Calculated properties

formula, system, method, remark, smallest-magnitude principal value of the ²⁹Si hyperfine tensor [MHz], ²⁹Si A-tensor principal component of second-largest magnitude [MHz], ²⁹Si principal hyperfine coupling constant of largest magnitude [MHz]
c-silicon, "Zn-F pair (Zn_Si–F_i), charge +1, spin 1, about Cs symmetry, nucleus: Si with 4 Si at 2.34 to 2.36 Å, 6.81 Å from the atom with the most spin, mean of 2 alike", HSE06, the ground state is unsure; not fully relaxed; sensitive to the k-mesh; the isotropic part lacks core polarization, -3.52, -3.84, -12.1
β-silicon nitride, "Ga at the Si position, charge 0, spin 1/2, about Cs symmetry, nucleus: Si with 4 N at 1.69 to 1.75 Å, 4.45 Å from the atom with the most spin, mean of 2 alike", HSE06, the isotropic part lacks core polarization, 1.02, 1.34, 1.47
4H-silicon carbide, "Cl-H pair (Cl_C–H_i), 4H polytype, charge +1, spin 1/2, on the quasi-cubic site of C, about C1 symmetry, nucleus: Si with 4 C at 1.89 to 1.90 Å and 1 Si at 2.61 Å, 2.61 Å from the atom with the most spin", HSE06, the isotropic part lacks core polarization, -24.6, -24.8, -31.2